Compound, Symmetry, System, Method, Strength of the strongest infrared line between 880 and 1010 cm⁻¹ [km/mol per formula unit], Strength per volume of all the infrared lines between 880 and 1010 cm⁻¹ [km/mol per Å³], Share of the strongest infrared line between 880 and 1010 cm⁻¹ in the strength of all [%], "Highest vibration at Γ, without the longitudinal shift [cm⁻¹]"
Be7SiN6, Pc, window: 880 1010, r2SCAN, 719, 27.06, 4, 1076